First-principles data

Formula & Symmetry & System & Theory & Alloy formation energy relative to the end members [meV per atom] & Symmetric Margules parameter W [eV per shared site] & Density [g/cc] & Relative volume of mixing ΔV_mix/V_Vegard [%] \\
\hline
Ga₀.₇₃₃Ru₀.₂₆₇As & #216 & randomly mixed alloy & DFT-r2SCAN & 100.0 & 1.023 & 5.73 & 0.9 \\
La₀.₂₅Sc₀.₇₅VO₄ & #141 & randomly mixed alloy & DFT-r2SCAN & 22.4 & 0.716 & 4.04 & 0.3 \\
Cd0.629Zn0.371Se & F-43m & random alloy & r2SCAN+rVV10 & 9.8 & 0.084 & 5.56 & -0.3 \\
CuIn₀.₂₃₃Rh₀.₇₆₇O₂ & #166 & randomly mixed alloy & DFT-r2SCAN & 3.5 & 0.078 & 6.89 & -0.1 \\